Computed values

Hf$_{0.5}$Zr$_{0.5}$O$_2$:Ti (Pca2₁, Ti on 25% of cation sites), stress-free, one quasi-random Hf12Zr12Ti8O64 cell by PBEsol (remark: not checked against measurements) → Hill bulk modulus 155 GPa, Hill shear modulus 91 GPa
P42/nmc-phase ZrO$_2$ whose cation sites are 9.38% Zn and whose O sites are 4.69% vacant, the vacancies compensating the dopant, stress-free, one quasi-random Zr29Zn3O61 cell by r2SCAN+rVV10 (remark: not checked against measurements; the tetragonal cell is distorted, and is tetragonal only on average) → Hill bulk modulus 193 GPa, Hill shear modulus 78 GPa
tetragonal ZrO$_2$ (P42/nmc) whose cation sites are 12.5% Al and 6.25% Ti and whose O sites are 3.12% vacant for charge compensation, stress-free, one quasi-random Zr26Al4Ti2O62 cell by r2SCAN+rVV10 (remark: not checked against measurements; the tetragonal cell is distorted, and is tetragonal only on average) → Hill bulk modulus 139 GPa, Hill shear modulus 47 GPa
tetragonal (P42/nmc) Hf$_{0.5}$Zr$_{0.5}$O$_2$:Nb,N with Nb at a cation-site fraction of 6.25% and N at an anion-site fraction of 3.12%, stress-free, one quasi-random Hf15Zr15Nb2O62N2 cell by r2SCAN+rVV10 (remark: not checked against measurements) → Hill bulk modulus 152 GPa, Hill shear modulus 53 GPa
polar orthorhombic (Pca21) ZrO2 with Ge on 3.12% of the cation sites and uncompensated vacancies on 1.56% of the O sites, stress-free, one quasi-random Zr31GeO63 cell by HSE06 (remark: not checked against measurements) → Hill bulk modulus 193 GPa, Hill shear modulus 102 GPa
Pca21-phase HfO$_2$ with Mo on 12.5% and vacancies on 6.25% of the cation sites, the vacancies compensating the dopant charge, stress-free, one quasi-random Hf26Mo4O64 cell by LDA (remark: not checked against measurements; uncertain, as one strain is very soft) → Hill bulk modulus 165 GPa, Hill shear modulus 90 GPa
polar Pca2₁ ZrO$_2$ with cation-site Sc and anion-site F fractions of 6.25% and 3.12% respectively, stress-free, one quasi-random Zr30Sc2O62F2 cell by HSE06 (remark: not checked against measurements) → Hill bulk modulus 203 GPa, Hill shear modulus 106 GPa
polar orthorhombic (Pca21) Hf0.75Zr0.25O2 with Sr on 3.12% of the cation sites and compensating vacancies on 1.56% of the O sites, stress-free, one quasi-random Hf23Zr8SrO63 cell by LDA (remark: not checked against measurements) → Hill bulk modulus 223 GPa, Hill shear modulus 109 GPa
polar orthorhombic (Pca21) ZrO2 with Gd on 6.25% of the cation sites, Ce on 3.12% of the cation sites and compensating vacancies on 1.56% of the O sites, stress-free, one quasi-random Zr29Gd2CeO63 cell by r2SCAN+rVV10 (remark: not checked against measurements) → Hill bulk modulus 205 GPa, Hill shear modulus 96 GPa
HfO$_2$:Y (tetragonal P42/nmc, 12.5 cat.% Y, compensating V_O at 3.12% of O sites, dopants sequentially filling adjacent cation planes ⊥ polar-phase c axis), stress-free, Hf28Y4O62 cell by r2SCAN+rVV10 (remark: not checked against measurements; the tetragonal cell is distorted, and is tetragonal only on average) → Hill bulk modulus 212 GPa, Hill shear modulus 82 GPa
Si-doped polar orthorhombic (Pca2_1) HfO$_2$ with Si on 3.12% of the cation sites and uncompensated vacancies on 3.12% of the O sites, stress-free, one quasi-random Hf31SiO62 cell by HSE06 (remark: not checked against measurements) → Hill bulk modulus 204 GPa, Hill shear modulus 108 GPa
tetragonal polymorph of HfO$_2$ (P42/nmc) with 12.5% of its cations replaced by Si so that one cation plane normal to the polar phase's a axis is filled before the adjacent one is started, stress-free, Hf28Si4O64 cell by r2SCAN+rVV10 (remark: not checked against measurements; the tetragonal cell is distorted, and is tetragonal only on average) → Hill bulk modulus 192 GPa, Hill shear modulus 77 GPa
polar orthorhombic ZrO$_2$ whose cation sites are 6.25% La and 6.25% Ga, with 3.12% of the O sites vacant to compensate, stress-free, one quasi-random Zr28La2Ga2O62 cell by HSE06 (remark: not checked against measurements; the polar phase is strongly distorted) → Hill bulk modulus 172 GPa, Hill shear modulus 67 GPa
polar orthorhombic (Pca21) ZrO2 with Si on 3.12% of the cation sites, stress-free, one quasi-random Zr31SiO64 cell by r²SCAN (remark: not checked against measurements) → Hill bulk modulus 191 GPa, Hill shear modulus 94 GPa
Pca21-phase Hf$_{0.5}$Zr$_{0.5}$O$_2$ with W on 12.5% and vacancies on 6.25% of the cation sites, the vacancies compensating the dopant charge, stress-free, one quasi-random Zr14Hf12W4O64 cell by PBEsol (remark: not checked against measurements; the polar phase is strongly distorted; uncertain, as one strain is very soft) → Hill bulk modulus 149 GPa, Hill shear modulus 65 GPa
tetragonal (P42/nmc) Hf$_{0.5}$Zr$_{0.5}$O$_2$ co-doped with 12.5 at.% Y and 12.5 at.% Ta (cation basis), stress-free, one quasi-random Hf12Zr12Y4Ta4O64 cell by r2SCAN+rVV10 (remark: not checked against measurements) → Hill bulk modulus 199 GPa, Hill shear modulus 66 GPa
monoclinic (P21/c) ZrO$_2$ with Al on 12.5% and Ge on 6.25% of cation sites and compensating vacancies on 3.12% of O sites, stress-free, one quasi-random Zr26Al4Ge2O62 cell by r2SCAN+rVV10 (remark: not checked against measurements) → Hill bulk modulus 184 GPa, Hill shear modulus 78 GPa
Sn-doped polar orthorhombic (Pca2_1) HfO$_2$ with Sn on 6.25% of the cation sites and uncompensated vacancies on 3.12% of the O sites, stress-free, one quasi-random Hf30Sn2O62 cell by PBEsol (remark: not checked against measurements) → Hill bulk modulus 190 GPa, Hill shear modulus 101 GPa
polar orthorhombic (Pca21) HfO2 with In on 3.12% of the cation sites and Nb on 3.12% of the cation sites, stress-free, one quasi-random Hf30InNbO64 cell by r2SCAN+rVV10 (remark: not checked against measurements) → Hill bulk modulus 224 GPa, Hill shear modulus 119 GPa
Hf$_{0.5}$Zr$_{0.5}$O$_2$:Sn (Pca2₁, Sn on 18.8% of cation sites), stress-free, one quasi-random Hf13Zr13Sn6O64 cell by LDA (remark: not checked against measurements; uncertain, as one strain is very soft) → Hill bulk modulus 190 GPa, Hill shear modulus 105 GPa
Ni-substituted polar orthorhombic HfO$_2$ with Ni on 9.38% of cation sites and 4.69% of the O sites vacant to compensate it, stress-free, one quasi-random Hf29Ni3O61 cell by r2SCAN+rVV10 (remark: not checked against measurements) → Hill bulk modulus 207 GPa, Hill shear modulus 93 GPa
Hf$_{0.5}$Zr$_{0.5}$O$_2$ (polar orthorhombic, No. 29) doped with Gd and Nb on 12.5% and 12.5% of the cation sites respectively, stress-free, one quasi-random Hf12Zr12Gd4Nb4O64 cell by r2SCAN+rVV10 (remark: not checked against measurements; uncertain, as one strain is very soft) → Hill bulk modulus 189 GPa, Hill shear modulus 102 GPa
O-deficient orthorhombic Pca2_1 Hf$_{0.5}$Zr$_{0.5}$O$_2$ with uncompensated vacancies on 4.69% of the O sites, stress-free, one quasi-random Hf16Zr16O61 cell by r2SCAN+rVV10 (remark: not checked against measurements) → Hill bulk modulus 206 GPa, Hill shear modulus 110 GPa
monoclinic (P21/c) HfO2 with Zr on 75% of the cation sites, with the dopants filling adjacent cation planes in turn, normal to the polar phase's a axis, stress-free, Zr24Hf8O64 cell by r2SCAN+rVV10 (remark: not checked against measurements) → Hill bulk modulus 174 GPa, Hill shear modulus 96 GPa